Relaxed structures from a DFT study of N on O's site near the interface of amorphous Al2O3 on amorphous InGaZn4O7

They can include metastable forms and reference structures, such as a clean host or a free molecule. Learned potentials proposed many of the starting structures, and made any amorphous part.

A periodic cell (Al104Ga22In22NO309Zn88, charge -1), relaxed in HSE06:
546
Lattice="11 11 0 -11 11 0 0 0 25.5228" pbc="T T T"
Zn 3.565 4.39 0.036
Al -7.38 12.348 0.024
Al 3.618 12.348 0.029
Zn 3.565 15.393 0.036
Zn 0.558 1.341 0.188
O -2.438 7.761 0.166
Zn 0.556 12.34 0.192
O -5.485 14.883 0.163
O 5.513 14.883 0.164
O -2.437 18.761 0.166
Al -0.309 4.587 0.326
Al -0.311 15.589 0.331
Zn 2.238 6.979 0.364
Zn -0.481 7.909 0.428
Zn -5.911 8.634 0.361
Zn 5.088 8.635 0.361
Zn 2.236 17.981 0.366
Zn -0.482 18.909 0.429
Ga -4.354 11.498 0.49
Ga 6.645 11.499 0.495
O -3.997 9.73 0.561
O 7.005 9.731 0.562
In -3.424 5.826 0.662
In -3.425 16.826 0.662
O -7.799 8.843 0.765
O 3.2 8.843 0.766
O 2.996 5.614 1.42
O -4.99 7.201 1.412
O 6.009 7.204 1.412
Zn -2.377 13.287 1.421
Zn 8.621 13.294 1.417
O 2.995 16.614 1.421
O -7.046 12.864 1.681
O 3.958 12.859 1.688
O -0.565 1.554 1.825
O -0.562 12.552 1.833
O -3.229 3.979 2.06
O -0.13 4.479 2.109
O 0.867 7.603 2.092
In -3.251 8.453 2.099
In 7.748 8.453 2.101
O -4.132 12.359 2.096
O 6.869 12.363 2.099
O -3.224 14.974 2.058
O -0.13 15.48 2.115
O 0.869 18.603 2.095
In -5.28 14.195 2.257
In 5.718 14.197 2.261
Zn 4.462 6.525 2.375
Zn 4.462 17.524 2.375
O -2.348 6.586 2.544
O -2.354 17.583 2.542
Zn 1.361 5.703 2.567
Zn -8.633 8.91 2.611
Zn 2.365 8.908 2.611
Zn 1.364 16.705 2.573
Zn -0.257 10.893 2.815
Zn 10.737 10.894 2.805
O -1.464 9.365 2.935
O -1.463 20.364 2.931
O -9.316 10.69 3.001
O 1.691 10.69 3.009
Ga -7.951 11.962 3.036
Ga 3.057 11.96 3.048
Zn 0.335 2.796 3.151
Zn 0.341 13.794 3.153
O 4.872 4.876 3.3
O 4.873 15.877 3.307
Zn -0.51 7.704 3.544
Zn -0.508 18.707 3.547
In -2.062 4.827 3.637
O -7.209 7.912 3.616
O 3.793 7.916 3.615
O -4.05 9.574 3.622
O 6.952 9.584 3.62
In -2.056 15.823 3.633
O 2.181 2.455 3.784
O -6.601 11.018 3.827
O 4.409 11.016 3.839
Zn -4.698 11.641 3.844
O 2.186 13.453 3.792
Zn 6.312 11.646 3.851
O 1.959 5.463 4.439
Zn -5.715 8.935 4.437
Zn 5.284 8.945 4.436
O -5.45 13.545 4.351
O 5.549 13.545 4.36
O 1.964 16.463 4.443
In 3.439 3.86 4.631
Ga -2.367 10.005 4.577
Ga 8.633 10.007 4.576
In 3.441 14.862 4.64
O -0.792 3.394 4.681
O -0.786 14.389 4.686
Zn -5.246 5.72 4.837
O -0.729 11.151 4.789
O 10.263 11.158 4.781
Zn -5.242 16.709 4.831
O 0.911 8.367 4.866
O 0.911 19.368 4.874
O -1.037 6.292 5.017
O -1.028 17.287 5.008
Zn 2.601 7.317 5.072
Zn 2.604 18.32 5.08
O -3.421 5.021 5.281
Zn -10.047 10.298 5.298
Zn 0.969 10.297 5.306
O -3.334 11.42 5.337
O -3.416 16.018 5.276
O 7.667 11.417 5.354
O 6.343 7.366 5.548
O -4.66 7.37 5.566
In 0.389 4.828 5.733
O -2.074 8.613 5.742
Zn -6.755 11.474 5.711
Zn 4.273 11.479 5.722
In 0.393 15.825 5.735
O -2.073 19.607 5.728
Ga -2.886 6.862 5.908
Zn -1.578 12.546 5.925
Zn 9.418 12.545 5.935
Ga -2.884 17.857 5.897
O -6.359 15.636 6.079
O 4.646 15.638 6.088
O -5.928 9.747 6.183
O 5.091 9.742 6.2
O -8.6 11.225 6.202
O 2.424 11.234 6.203
In -4.552 14.208 6.18
In 6.45 14.221 6.185
In -0.279 7.918 6.606
In -0.282 18.907 6.609
O 1.808 3.59 6.669
O 1.826 14.595 6.671
O 3.251 7.732 6.838
O 3.244 18.734 6.849
Zn -4.381 10.819 6.896
Zn 6.637 10.804 6.92
Zn 1.527 1.666 7.045
O -5.643 12.458 7.003
O 5.381 12.459 7.021
Zn 1.542 12.675 7.03
O -2.816 13.436 7.139
O 8.191 13.46 7.144
Zn 5.338 8.127 7.225
Zn -5.656 8.161 7.252
O 0.565 6.158 7.419
O 0.741 9.497 7.415
Zn -8.23 9.59 7.443
Zn 2.803 9.591 7.442
O 0.568 17.147 7.423
O 0.707 20.494 7.436
O -0.299 1.477 7.591
O -0.28 12.48 7.581
O -2.251 6.933 7.724
O -2.228 17.933 7.707
Zn 4.695 5.113 7.969
Zn 4.697 16.128 7.973
Zn 2.339 6.784 8.227
O -4.734 15.042 8.172
O 6.266 15.05 8.191
Zn 2.334 17.785 8.236
O -4.261 9.623 8.409
Ga 1.982 3.835 8.528
O -5.388 6.763 8.542
O 5.619 6.753 8.523
O 6.788 9.648 8.456
Zn -1.29 13.852 8.539
Ga 1.985 14.843 8.531
Zn -1.284 2.864 8.557
Zn 0.068 10.838 8.627
Zn -6.754 12.186 8.581
Zn 4.251 12.188 8.583
Zn 0.036 21.839 8.65
Zn -3.678 5.631 8.842
Zn -3.996 13.386 8.826
Zn 7.008 13.378 8.811
O -7.17 10.299 8.916
O 3.854 10.307 8.921
O -8.442 13.114 8.876
O 2.571 13.125 8.89
Zn -3.685 16.615 8.868
Zn -0.734 5.722 8.97
Zn -0.74 16.713 8.978
O 3.123 5.128 9.101
In 8.362 8.518 9.146
O 3.13 16.13 9.116
In -2.703 8.53 9.163
O -2.196 4.475 9.35
O -2.194 15.454 9.327
O 0.41 4.009 9.427
O 0.416 15.012 9.43
O -1.459 10.108 9.649
O 9.509 10.147 9.71
O 2.366 7.76 9.833
O 2.329 18.749 9.846
O -5.292 12.367 9.92
O 5.695 12.416 9.937
Zn -5.305 10.242 10.082
Zn 5.732 10.249 10.101
O -2.413 13.018 10.064
O 8.57 13.055 10.084
O -9.826 10.972 10.245
O 1.189 10.955 10.242
O -0.508 7.113 10.287
O -0.564 18.142 10.268
O -3.446 7.068 10.415
Zn -5.459 7.27 10.41
Zn 5.544 7.285 10.384
O -3.447 18.098 10.396
In -8.156 9.609 10.688
In 2.874 9.614 10.692
Ga -2.414 11.341 10.785
Ga 8.586 11.394 10.853
In -8.842 12.69 10.98
In 2.155 12.686 10.972
Ga -2.564 3.682 11.123
Ga 1.138 7.251 11.069
Ga -2.56 14.658 11.12
Ga 1.075 18.269 11.069
Zn 3.51 5.073 11.245
O -6.238 8.839 11.232
O 4.787 8.853 11.241
Zn 3.468 16.108 11.245
O -3.741 10.236 11.269
O -4.38 14.874 11.26
Zn 0.432 4.408 11.396
Zn -0.201 9.92 11.366
O 7.186 10.425 11.398
Ga -5.56 13.438 11.408
Ga 5.409 13.479 11.401
O -7.272 14.152 11.418
O 6.615 14.898 11.365
Zn 0.412 15.392 11.401
Zn -0.205 20.994 11.417
O 3.705 14.184 11.484
Zn -1.99 6.943 11.727
O -7.538 11.292 11.818
O 3.491 11.319 11.82
O -1.392 15.932 11.829
Zn -2.036 17.968 11.758
O -1.382 4.928 11.859
O -6.052 6.141 11.95
O 4.966 6.155 11.904
O 1.231 8.804 12.043
O 1.705 16.775 12.047
O 1.205 19.817 12.045
O 1.746 5.766 12.055
O -1.204 11.362 12.148
O 0.726 13.633 12.139
O 0.763 2.674 12.171
O 9.83 11.474 12.181
O -1.577 19.702 12.63
O -1.566 8.625 12.656
Zn -4.525 5.304 12.789
Zn -4.577 16.227 12.812
O -2.536 2.635 12.897
O -2.49 13.611 12.858
Zn 4.76 7.829 12.977
Zn -6.274 7.855 12.981
Zn -3.229 9.577 13.02
Zn 7.751 9.591 13.042
O -5.261 12.471 13.024
O 5.625 12.646 13.143
Ga -0.799 12.909 13.077
Ga -0.782 2.019 13.156
Al -6.814 11.54 13.381
Al 4.112 11.549 13.425
O -2.995 6.235 13.626
O -2.956 17.295 13.575
Zn 0.05 8.571 13.694
Zn 0.025 19.599 13.696
Zn -1.322 5.298 13.815
Zn -1.357 16.258 13.787
O 3.035 7.541 13.893
O 3.006 18.541 13.889
Al 1.994 17.085 14.042
Al 2.042 6.076 14.064
O -4.666 8.314 14.096
O 6.348 8.328 14.123
Ga 7.118 13.432 14.12
Ga -3.872 13.486 14.108
Zn -6.616 14.317 14.119
Zn 4.302 14.26 14.097
Zn 1.64 2.683 14.154
O -7.708 12.712 14.233
Zn 1.54 13.722 14.156
O 2.732 15.45 14.235
O 0.224 17.7 14.225
O 2.719 4.436 14.266
O 0.253 6.662 14.26
O -6.766 9.993 14.334
O 4.235 10.006 14.344
O 3.166 12.68 14.272
N -4.836 15.062 14.309
O 6.181 15.073 14.348
O 0.251 1.267 14.428
O -0.49 3.724 14.405
O 0.184 12.251 14.418
O -0.396 14.784 14.405
O -3.753 10.584 14.626
O 7.215 10.64 14.627
O 1.253 9.637 14.833
Al -8.137 8.934 14.947
Al 2.871 8.935 14.947
O 1.245 20.643 14.855
Al -3.444 7.316 14.979
Al -3.406 18.313 14.967
Al -5.207 9.757 15.249
Al 5.792 9.763 15.262
Al -10.618 11.021 15.572
Al 0.379 11.007 15.556
O -3.156 12.87 15.767
O 7.796 12.896 15.776
O -1.939 18.865 15.831
O -1.993 7.835 15.869
O 1.866 6.035 16.026
O -1.262 10.42 15.972
O 9.723 10.456 15.972
Al -2.855 11.171 15.983
Al 8.125 11.191 15.994
Al -5.083 15.778 16.025
O 4.336 16.696 16.022
O 1.793 17.006 15.991
Al 0.161 17.735 16.044
Al -0.229 3.769 16.115
O 4.37 5.709 16.053
Al 0.231 6.703 16.083
Al -0.224 14.824 16.124
Al 5.888 15.778 16.065
Al 2.999 4.425 16.183
O -4.2 6.371 16.233
O -6.48 14.25 16.25
O 4.592 14.25 16.172
Al 2.949 15.455 16.152
O 1.498 3.264 16.281
O 1.503 14.271 16.273
O -4.11 17.377 16.266
O -0.876 5.423 16.595
O -7.824 8.412 16.593
O 3.187 8.452 16.597
O -5.667 11.162 16.557
O 5.333 11.175 16.566
O -0.925 16.453 16.592
O -4.689 8.879 16.7
O 6.339 8.902 16.716
O -3.601 4.164 16.983
Al -1.269 8.963 16.973
O -3.619 15.149 17.014
Al -1.26 19.991 16.971
O 0.334 8.195 17.07
O 0.935 11.545 17.051
O -10.091 11.556 17.079
Al -6.165 12.776 17.127
Al 4.841 12.79 17.124
O 0.329 19.202 17.075
O -1.124 13.9 17.246
O -1.152 2.885 17.254
Al 3.499 6.494 17.422
Al 3.51 17.498 17.419
Al -2.44 5.369 17.541
Al 1.618 13.012 17.535
Al -3.023 13.539 17.501
Al 7.965 13.547 17.529
Al -2.498 16.397 17.529
Al 1.627 2.012 17.554
O -3.259 10.961 17.724
O 7.736 11.007 17.735
Al -4.582 7.448 17.793
Al 6.416 7.466 17.811
Al 1.926 8.672 17.827
Al 1.918 19.649 17.828
O 3.063 15.739 17.939
O 3.053 4.75 17.967
Al -4.924 10.228 17.965
Al 6.076 10.249 17.981
O -7.718 12.516 17.967
O 3.287 12.544 17.953
O -4.821 13.302 18.217
O 6.171 13.345 18.215
O -5.981 6.56 18.448
O 5.01 6.592 18.463
O -3.219 6.593 18.565
O 2.412 7.22 18.633
O -3.234 17.612 18.603
O 2.416 18.201 18.633
O -1.498 9.429 18.676
O -1.512 20.437 18.676
O -8.801 10.026 18.846
O 1.091 2.947 18.947
O 2.205 10.045 18.852
O 1.098 13.945 18.936
Al -0.802 3.078 19.107
O -1.829 4.58 19.101
O -4.994 8.812 19.086
O 6 8.838 19.097
O -2.196 12.885 19.058
O 8.79 12.901 19.09
Al -0.808 14.087 19.09
O -1.84 15.584 19.091
Al -2.063 11.13 19.225
Al 8.939 11.142 19.242
O -5.922 11.102 19.323
O 5.081 11.139 19.326
Al -7.679 11.317 19.255
Al 3.321 11.347 19.256
Al 2.511 4.194 19.514
Al 2.506 15.186 19.489
Al -5.255 14.095 19.707
Al 5.739 14.101 19.727
O -4.549 4.693 20.061
O 1.13 5.307 20.081
Al -2.82 5.63 20.148
Al -5.81 5.932 20.086
Al 5.19 5.931 20.085
Al -0.991 8.509 20.073
O -7.049 14.111 20.114
O 3.944 14.112 20.11
O -4.554 15.689 20.06
O 1.139 16.296 20.078
Al -0.996 19.502 20.067
O 0.732 8.415 20.175
Al -2.816 16.625 20.151
O 0.728 19.408 20.168
Al 2.025 6.969 20.338
O -0.324 11.251 20.27
O 10.672 11.256 20.271
Al 2.028 17.96 20.338
Al -9.828 10.143 20.43
Al 1.179 10.15 20.433
O -1.672 7.004 20.467
O -1.655 17.991 20.474
O 3.569 5.579 20.646
Al -5.944 8.64 20.568
Al 5.049 8.639 20.573
O -3.237 10.813 20.556
O 7.757 10.818 20.562
O 3.572 16.578 20.643
Al -4.894 11.336 20.835
O -8.553 11.406 20.794
O 2.448 11.423 20.799
O -0.481 3.035 20.949
Al 6.102 11.344 20.853
O -0.478 14.032 20.936
O -7.673 8.33 20.978
O 3.322 8.333 20.983
O -5.087 13.057 21.135
O -5.14 7.153 21.196
O 5.855 7.154 21.2
O 5.9 13.066 21.15
Al 0.558 4.369 21.424
Al 0.566 15.357 21.42
O -1.486 20.188 21.645
Al -0.255 1.433 21.669
O -1.483 9.19 21.651
O -5.686 9.984 21.658
O 5.302 9.989 21.659
Al -0.257 12.433 21.661
Al -6.717 13.624 21.842
Al 4.254 13.631 21.848
O 2.174 3.773 22.037
O -2.629 5.55 22.021
O 2.186 14.762 22.042
O -2.63 16.548 22.026
O 1.84 6.643 22.142
O 1.841 17.641 22.14
Al -1.972 7.298 22.189
Al -2.591 10.495 22.225
Al 8.409 10.492 22.227
Al -1.971 18.295 22.191
O -10.056 10.078 22.368
O 0.947 10.082 22.371
Al 3.28 5.332 22.506
O -1.762 12.133 22.525
O 9.238 12.131 22.529
Al 3.282 16.332 22.506
Al -8.65 11.32 22.582
Al 2.346 11.325 22.588
Al -8.012 8.063 22.745
Al 2.985 8.063 22.748
O -7.036 12.146 22.766
O 3.957 12.151 22.777
O -6.285 15.073 22.82
O 4.713 15.078 22.821
O 1.071 1.622 22.924
O 1.063 12.626 22.927
O -0.221 4.822 22.963
O -3.365 7.928 23.012
O 7.635 7.928 23.012
O -4.155 11.322 23.003
O 6.842 11.322 23
O -0.214 15.813 22.96
Al -5.021 7.212 23.084
Al 5.977 7.211 23.084
O -6.783 6.819 23.165
O 4.215 6.818 23.168
Al -2.05 4.59 23.34
O -0.562 7.495 23.269
Al -2.045 15.587 23.341
O -0.561 18.492 23.27
Al -0.384 9.309 23.369
Al -5.924 10.566 23.376
Al 5.069 10.565 23.381
O -3.443 14.38 23.403
O 7.555 14.381 23.401
Al -0.384 20.306 23.369
O -7.737 9.843 23.475
O 3.262 9.844 23.48
Al -3.097 12.66 23.549
Al 7.9 12.661 23.548
Al 0.821 6.36 23.65
Al 0.824 17.358 23.65
Al 1.646 3.268 23.761
Al 1.641 14.269 23.767
O -2.034 9.948 23.892
O 8.966 9.946 23.891
Al -4.958 15.215 24.003
Al 6.041 15.215 24.003
O 2.276 5.089 24.084
O -5.244 8.864 24.082
O 5.756 8.865 24.082
O 2.275 16.09 24.083
O -4.459 5.873 24.214
O 1.941 7.869 24.215
O -4.461 16.875 24.216
O 1.944 18.868 24.213
Al -3.299 8.891 24.546
Al 7.7 8.889 24.547
O -7.986 13.737 24.753
O 3.008 13.739 24.762
Al -8.879 9.57 24.99
Al 2.119 9.571 24.993
O 0.392 3.165 25.087
O -1.924 4.744 25.121
O 0.299 9.534 25.079
O -5.951 11.411 25.073
O 5.047 11.411 25.078
O 0.389 14.165 25.095
O -1.922 15.747 25.12
O 0.3 20.532 25.078
O -2.978 12.474 25.271
O 8.016 12.476 25.27
O 0.345 6.155 25.417
O 0.347 17.156 25.418
O -8.826 11.323 25.47
O 2.173 11.323 25.474
